DFT results

In experiments on ZnGa2Se4 (I-4), the band gap is 2.2 eV (defect chalcopyrite, 298 K, approximate). At the HSE06@PBE level, defect chalcopyrite zinc selenogallate shows a computed energy band gap of 2.41 eV.